Q: What does r2SCAN give for the (120) surface of NiWO4 (space group P2/c)?
A: The surface energy per unit area is 1.02 J/m^2.

Task: estimate the Boltzmann equation in r2SCAN result for AlMg30CuO32 (space group P4/mmm).
Answer: ratio of maximum to minimum directional lattice thermal conductivity at room temperature from the Boltzmann transport equation with the r2SCAN functional 1.02, r2SCAN BTE phonon thermal conductivity κph in the direction of poorest heat conduction at room temperature 20.10 W/m-K, ⟨Γ/ω⟩ (phonon BTE, r2SCAN, 300 K) 0.93 % and lattice thermal conductivity (κxx + κyy + κzz)/3 at room temperature in r2SCAN 20.31 W/m-K